Simulation summary

amorphous SiOCN with 11 at.% H (Si40O40N18C10H14 model), reaction Si-O + CH3OH → Si-OCH3 + H-O of one molecule with one Si-O bond, at a typical Si–O–Si linkage of 120°, breaking bond 1.64 Å, target Si bonded to 2 O and 2 C, leaving O to 2 Si | rev-vdW-DF2 on r2SCAN+rVV10 geometries (remark: not checked against measurements; the glass is a bond-switching model) | initial-state energy (molecule next to the bond) referenced to the free gas and the bare glass: -0.71 eV
amorphous silicon oxycarbide with 9% C and no H (modelled as Si42C10O64), reaction Si-O + H2S → Si-SH + H-O of one molecule with one Si-O bond, at one 1.67 Å bond picked as typical, with the attacked Si bonded to 3 O and 1 C, and the leaving O to 2 Si at an angle of 131° to the bond | rev-vdW-DF2 on r2SCAN+rVV10 geometries (remark: not checked against measurements; the glass is a bond-switching model) | initial-state energy (molecule next to the bond) referenced to the free gas and the bare glass: -0.47 eV
amorphous SiO_x network with stoichiometry x = 1.75 (represented by Si40O70), reaction Si-Si + HBr → Si-Br + H-Si of one molecule with one Si-Si bond, one bond of length 2.3 Å picked for a low product, attacked Si linked to 3 O and 1 Si, leaving Si linked to 3 O and 1 Si making 110°, 110° and 111° with the bond | PBE0-D3(BJ) on r2SCAN+rVV10 geometries (remark: not checked against measurements; the glass is a bond-switching model) | initial-state energy (molecule next to the bond) referenced to the free gas and the bare glass: 1.08 eV
a-C:H with 36 at.% H (modeled as C96H54), reaction C=C + HCl → C(Cl)-CH of one molecule with one C=C bond, at a representative 1.32 Å double bond between two C, attacked C bonded to 3 C, the second C to 3 C at angles of 116° and 126° to the bond | r2SCAN on r2SCAN+rVV10 geometries (remark: not checked against measurements; the glass is a bond-switching model) | initial-state energy (molecule next to the bond) referenced to the free gas and the bare glass: -0.16 eV
B- and P-doped silica glass with B:P:Si = 3:2:14 (simulated as Si28B6P4O75), reaction Si-O + HBr → Si-Br + H-O of one molecule with one Si-O bond, at a typical Si–O–Si linkage of 141°, breaking bond 1.63 Å, target Si bonded to 4 O, leaving O to 2 Si | r2SCAN+rVV10 (remark: not checked against measurements; the glass is a bond-switching model) | initial-state energy (molecule next to the bond) referenced to the free gas and the bare glass: -0.08 eV
GeSe2 (amorphous), reaction Ge-Se + HBr → Ge-Br + H-Se of one molecule with one Ge-Se bond, at a typical 2.65 Å bond making Ge–Se–Ge angles of 97° and 105°, target Ge bonded to 3 Se, leaving Se to 3 Ge | r2SCAN+rVV10 (remark: not checked against measurements; a learned potential made the glass) | initial-state energy (molecule next to the bond) referenced to the free gas and the bare glass: 0.06 eV
GeSe (amorphous), reaction Ge-Se + HF → Ge-F + H-Se of one molecule with one Ge-Se bond, at a typical bond of length 2.37 Å, where the Ge under attack has 2 Se and 2 Ge neighbors and the departing Se has 2 Ge, at 107° to the bond | r2SCAN on r2SCAN+rVV10 geometries (remark: not checked against measurements; a learned potential made the glass; other bonds change too) | initial-state energy (molecule next to the bond) referenced to the free gas and the bare glass: 0.42 eV
AlN (amorphous), reaction Al-N + H2S → Al-SH + H-N of one molecule with one Al-N bond, one site picked for a low TS, d(Al–N) = 1.84 Å, CN(attacked Al) = 4 N, CN(leaving N) = 4 Al, ∠Al–N–Al = 87°, 119°, 125° to the bond | r2SCAN+rVV10 (remark: not checked against measurements; a learned potential made the glass; other bonds change too; the search is unsure in glasses with a metal) | initial-state energy (molecule next to the bond) referenced to the free gas and the bare glass: 1.28 eV
WO3 (amorphous), reaction W-O + HCl → W-Cl + H-O of one molecule with one W-O bond, at a typical W–O–W linkage of 109°, breaking bond 1.93 Å, target W bonded to 6 O, leaving O to 2 W | rev-vdW-DF2 on r2SCAN+rVV10 geometries (remark: not checked against measurements; a learned potential made the glass; its cells are open ones, with large voids; the search is unsure in glasses with a metal) | initial-state energy (molecule next to the bond) referenced to the free gas and the bare glass: -0.41 eV
amorphous Zr2Al2O7, reaction Zr-O + H2 → Zr-H + H-O of one molecule with one Zr-O bond, at one 2.17 Å bond picked as typical, with the attacked Zr bonded to 7 O, and the leaving O to 1 Al and 2 Zr at angles of 97° and 107° to the bond | rev-vdW-DF2 on r2SCAN+rVV10 geometries (remark: not checked against measurements; a learned potential made the glass; the search is unsure in glasses with a metal) | initial-state energy (molecule next to the bond) referenced to the free gas and the bare glass: 0.60 eV
a-SiC:H with 42 at.% H (modeled as Si40C44H60), reaction Si-Si + CH3OH → Si-OCH3 + H-Si of one molecule with one Si-Si bond, 2.4 Å bond (chosen for low TS and low product), Si attacked with 3 C and 1 Si neighbours, leaving Si with 3 C and 1 Si neighbours at 96°, 101° and 118° to the bond | PBE0-D3(BJ) on r2SCAN+rVV10 geometries (remark: not checked against measurements; the glass is a bond-switching model) | initial-state energy (molecule next to the bond) referenced to the free gas and the bare glass: -0.45 eV
amorphous Hf2Si2O5N2, reaction Si-O + NH3 → Si-NH2 + H-O of one molecule with one Si-O bond, at one 1.59 Å bond picked for a low transition state, with the attacked Si bonded to 3 O and 1 N, and the leaving O to 1 Si and 1 Hf at an angle of 132° to the bond | rev-vdW-DF2 on r2SCAN+rVV10 geometries (remark: not checked against measurements; a learned potential made the glass; other bonds change too; the search is unsure in glasses with a metal) | initial-state energy (molecule next to the bond) referenced to the free gas and the bare glass: -1.25 eV
As2Se3 (amorphous), reaction As-Se + HCl → As-Cl + H-Se of one molecule with one As-Se bond, at a typical As–Se–As linkage of 100°, breaking bond 2.42 Å, target As bonded to 3 Se, leaving Se to 2 As | rev-vdW-DF2 on r2SCAN+rVV10 geometries (remark: not checked against measurements; a learned potential made the glass) | initial-state energy (molecule next to the bond) referenced to the free gas and the bare glass: 0.75 eV
amorphous Nb2O5, reaction Nb-O + H2 → Nb-H + H-O of one molecule with one Nb-O bond, at one 2 Å bond picked as typical, with the attacked Nb bonded to 6 O, and the leaving O to 2 Nb at an angle of 163° to the bond | rev-vdW-DF2 on r2SCAN+rVV10 geometries (remark: not checked against measurements; a learned potential made the glass; the search is unsure in glasses with a metal) | initial-state energy (molecule next to the bond) referenced to the free gas and the bare glass: 0.51 eV